TiTaFeCoAs2 in Pmn21, (021) surface, no spin by GGA-PBEsol (remark: may be polar) => surface energy 2.26 J/m2
LaNb$_{3}$O$_{9}$ in Pmma, (010) slab by GGA-PBEsol (remark: perhaps lowered by a distortion) => surface energy 1.02 J/m2
TaCoGe in F$\bar{4}$3m, (110) slab, spin-paired calculation by r²SCAN => surface energy 2.82 J/m2
Tl2ThTe3 in P63/mcm, (0001) surface, another cut by r2SCAN+rVV10 (remark: may be polar) => surface energy 0.62 J/m2
Mo$_{25}$As$_{19}$ in Cm, (100) slab by r²SCAN => surface energy 1.32 J/m2
Sr$_{3}$Rh$_{2}$O$_{9}$ in R$\bar{3}$c, (10$\bar{1}$4) slab by r²SCAN => surface energy 0.69 J/m2
Sr$_{4}$Ti$_{3}$GeO$_{12}$ in R$\bar{3}$m, (10$\bar{1}$4) slab by r²SCAN => surface energy 1.26 J/m2
Ti$_{3}$Mo$_{2}$Tc$_{2}$ in Cmcm, (131) slab by r²SCAN => surface energy 2.79 J/m2
Ni$_{3}$P (trinickel phosphide) in Pnma, (111) slab, spin-paired calculation by r2SCAN+rVV10 => surface energy 2.10 J/m2
Zr15GeO32 in I-42m, (001) surface by r²SCAN => surface energy 1.39 J/m2
Mg$_{3}$Os$_{2}$O$_{8}$ in C2/m, (31$\bar{1}$) slab by r²SCAN => surface energy 1.02 J/m2
Tl$_{2}$Te (thallium(I) telluride) in P$\bar{3}$m1, (01$\bar{1}$1) slab by r2SCAN+rVV10 (remark: perhaps lowered by a distortion) => surface energy 0.26 J/m2
B2 MnNi in Pm$\bar{3}$m, (110) slab by r²SCAN => surface energy 2.03 J/m2
ZrAl$_{2}$Ge in I4/mmm, (001) slab by r²SCAN => surface energy 1.09 J/m2
Cu4S3 in R-3m, (0001) surface by GGA-PBEsol => surface energy 0.30 J/m2
In$_{2}$Si$_{4}$O$_{9}$ in P6$_{3}$/m, (10$\bar{1}$1) slab by r²SCAN (remark: perhaps lowered by a distortion) => surface energy 0.91 J/m2